DFT results

- CH3F (P21/c): HSE06+D3(BJ) calculated band gap 8.90 eV
- Ba1 Ca4 Sr4 (I4/mmm): WC (remark: doubtful: it includes the strain energy of another functional's geometry) formation energy 0.03 eV/atom
- Ag2 O4 Pb1 Sn1 (P-6m2), P = 6 GPa: r2SCAN volume 15.8 Å³/atom
- Al1 Ga7 S3 Se5 (P3m1), (0001) plane strained biaxially by +0.75%: HSE06+D3 strain normal to the (0001) plane -0.382 %
- Al1 Na1 O4 Si1 (I-4): SevenNet-l3i5 (machine-learned potential) elastic constant C44 39.01 GPa, Poisson's ratio (Hill average) 0.244, longitudinal speed of sound in a polycrystal 6.491 km/s, transverse speed of sound in a polycrystal 3.777 km/s, elastic Debye temperature 520.2 K [observed: Al1 Na1 O4 Si1 (nepheline, P63): Poisson's ratio = 0.24 (natural mineral, Vishnevya Mts)]
- IrPtPd4Au2 (I4/mmm): PET-OMat-S (machine-learned potential) elastic constant C44 67.88 GPa, Poisson's ratio (Hill average) 0.365, longitudinal speed of sound in a polycrystal 3.956 km/s, transverse speed of sound in a polycrystal 1.825 km/s, elastic Debye temperature 243.9 K
- Ag3 Rh1 Sr4 (R-3m): HISS calculated band gap 0.00 eV
- Nb5 Te2 (I4/mmm), (001) plane strained biaxially by -1%: r2SCAN+D3(BJ) lattice constant a 3.405 Å, lattice constant c 24.81 Å, density 8.307 g/cm³, mean distance to the nearest neighbour 2.853 Å, shortest distance from Te to its first shell of neighbours 2.839 Å, longest distance from Te to its first shell of neighbours 3.405 Å